DFT results

Within r2SCAN, a Ga atom occupying a Zn lattice site in HfCu4Zn4 in I4/mmm (1 in 12) is found to have a D(E) averaged from about 0.4 eV below to about 0.4 eV above E_F of 0.318 states/eV per atom.
ordered Mg0.125Cd0.5Zn0.375S in P3m1 was studied in PET-OMat-S (machine-learned potential), where its bulk elastic modulus equals 57 GPa.
Within HSE12, a (11-20)-oriented surface of ZnAlSbTe in R3m (8.7 Å film) is found to have an ionization energy of 5.64 eV.
A neutral In-on-As antisite in InGa2N2As in P3m1 (24-atom cell, from the pure elements) was studied in rMS-RPBEl (remark: doubtful: the cell isn't fully relaxed), where its formation enthalpy equals 1.35 eV.
CoCuC8N12 in Cmmm was studied in rev-vdW-DF2 (remark: not the ground state; doubtful), where its highest spin moment of any atom equals 0.988 μ_B.
A (10-10)-oriented surface of Ni5Al in P-62m (7.4 Å film) was studied in r2SCAN+rVV10 (remark: doubtful: it includes the strain energy of another functional's geometry), where its γ_surf equals 2.86 J/m².
Within PBEsol, Ti3Co4Al in Fmmm is found to have a total magnetic moment per atom of 0.31 μB/atom.
Si substituting for Sb (next to 4 Ga) in Ga5AlAs4Sb2 in P3m1 (1 in 8) was studied in PBEsol, where its substitutional energy equals 0.27 eV.
Within r2SCAN, a (11-20)-oriented surface of Ir3Ni in P-6m2 (8.1 Å film) is found to have a theoretical bandgap of 0.00 eV.
Within r2SCAN+rVV10, Bi substituting for Ta in Ta2Pt3S2Se8 in P-1 (1 in 4) (remark: doubtful: it includes the strain energy of another functional's geometry) is found to have a substitutional energy of 2.53 eV.
ordered PbSn2S2Te0.5Se0.5 in Cm was studied in PBEsol, where its theoretical bandgap equals 0.51 eV.
Within PBEsol, a neutral Mo-on-Nb antisite (next to 4 Mo and 4 W) in Nb3W2Mo in P4mm (24-atom cell) is found to have a D(E) averaged from about 0.4 eV below to about 0.4 eV above E_F of 0.613 states/eV per atom.
A (110)-oriented surface of YScCu in I4mm (11.7 Å film) was studied in HSE06 (remark: doubtful: it includes the strain energy of another functional's geometry), where its γ_surf equals 1.11 J/m².
A sheet of Mo4S5Se2Te in Pm (2 layers) was studied in r2SCAN+D3(BJ)-ATM+SOC, where its effective mass of electrons equals 0.49 mₑ.
Within MACE-MPA-0 (machine-learned potential), a (001)-oriented surface of V2Au in C2/m (5.9 Å film) is found to have a γ_surf of 1.32 J/m².
Within HSE06, Pt8Ag in P-31m is found to have a D(E) averaged from about 0.2 eV below to about 0.2 eV above E_F of 1.002 states/eV per atom.
Within PBEsol, a (11-20)-oriented surface of CuInO3 in R3m (10.2 Å film) (remark: doubtful: the gap is so narrow that the bands may be crossed or inverted) is found to have a theoretical min. direct gap of 0.160 eV.
Cd substituting for Pd (9-fold site) in Pd3Te2 in Cmcm (8.33% Cd) was studied in r2SCAN, where its lattice parameter a equals 3.976 Å, its lattice constant b equals 12.87 Å, its c lattice constant equals 7.962 Å, its mean distance between the dopant and its 9 nearest neighbours equals 2.959 Å and its change in cell volume per atom equals 2.717 %.
Within HSE06, a (10-10)-oriented surface of Ti5V7 in P-3m1 (8.6 Å film) (remark: doubtful: it includes the strain energy of another functional's geometry) is found to have a γ_surf of 1.81 J/m².
A (100)-oriented surface of Pd3Au3Cu2 in Immm (3.9 Å film) was studied in vdW-DF3-opt2, where its D(E) averaged from about 0.2 eV below to about 0.2 eV above E_F equals 0.630 states/eV per atom.
Within optPBE-vdW, a Mn atom occupying a Cu lattice site in spinel GeCu2O4 in I4_1/amd (1 in 8) (remark: not the ground state) is found to have a total spin moment m_s of the cell of 10 μ_B and a highest spin moment of any atom of 3.575 μ_B.
Within PBEsol, Pt substituting for Cu in Cu3AsS4 in P-43m (1 in 12) is found to have a D(E) averaged from about 0.4 eV below to about 0.4 eV above E_F of 0.407 states/eV per atom.
Ge3Sb2SeTe5 in P1 was studied in r2SCAN+rVV10 (remark: doubtful), where its D(E) averaged from about 0.4 eV below to about 0.4 eV above E_F equals 0.230 states/eV per atom.
A Zn atom occupying a Mn lattice site in CsMnF4 in P4/n (1 in 4) was studied in r2SCAN, where its lattice parameter a equals 7.913 Å, its c lattice constant equals 6.358 Å, its mean distance between the dopant and its 4 nearest neighbours equals 2.011 Å and its change in cell volume per atom equals -0.710 %.
Within r2SCAN, ordered GeTe0.5S1.5 in C2 is found to have a formation energy of -0.30 eV per atom.
Within HSE06, a Bi atom occupying a Ge lattice site in ZnGeAs2 (zinc germanium arsenide) in P-4m2 (1 in 8) is found to have a substitutional energy of 1.10 eV.
Within PET-OMAD-S (machine-learned potential), the (100) surface of Mg2ZnN2 in I4/mmm (6.3 Å film) is found to have a γ_surf of 1.54 J/m².
A Sb atom occupying a Bi lattice site (site 1 of 2) in MnBi2GeS6 in R3 (1 in 6) was studied in AM05 (remark: not the ground state; doubtful: it includes the strain energy of another functional's geometry), where its substitutional energy equals 1.41 eV.
An O atom occupying a F lattice site in CsIF6 (cesium hexafluoroiodate(V)) in R-3 (1 in 18) was studied in HSE06, where its theoretical width of the largest electronic gap close to E_F equals 3.518 eV, its theoretical energy of the lowest unoccupied state relative to the highest occupied state equals 1.943 eV, its total spin moment m_s of the cell equals 1 μ_B and its highest spin moment of any atom equals 0.240 μ_B.
Within HSE12, a (100)-oriented surface of GeO2 (germania) in Pnma (9.7 Å film) is found to have an ionization energy of 8.52 eV.
ordered Sb2S0.5Te2.5 in Pm was studied in HSE06+D3(BJ), where its theoretical width of the largest electronic gap close to E_F equals 0.346 eV and its theoretical energy of the lowest unoccupied state relative to the highest occupied state equals 0.346 eV.
Within HSE06, a neutral vacancy on the Ba sublattice in BaCu2Al3 in Cmcm (24-atom cell) is found to have a D(E) averaged from about 0.4 eV below to about 0.4 eV above E_F of 0.277 states/eV per atom.